- Na3Ni2(SO4)2F3 (space group Fmm2): DFT (r2SCAN) magnetic moment 0.00 μB/atom
- tetragonal PbSnF₄: r²SCAN+rVV10 cell volume per atom 15.6 Å³/atom